DFT results

With DFT-HSE06, we obtain for TaRuPt4 intermetallic in F-43m (remark: without LO-TO splitting) a highest phonon wavenumber at q = 0 (without LO–TO splitting) of 312 cm^-1. With DFT-HSE06, we obtain for ordered Ba0.5Sr0.5PtGe3 in Amm2 (remark: without LO-TO splitting) a highest phonon wavenumber at q = 0 (without LO–TO splitting) of 238 cm^-1. With LAK, we obtain for RuRh2Zn intermetallic in I-4m2 a near-Fermi-level density of states (DOS, window half-width ≈ 0.2 eV) of 0.930 states/eV per atom and an average Fermi velocity of 3.515 10⁵ m/s. With DFT-PBEsol, we obtain for BaSiSe3 in C2/m a formation enthalpy of -1.1 eV per atom.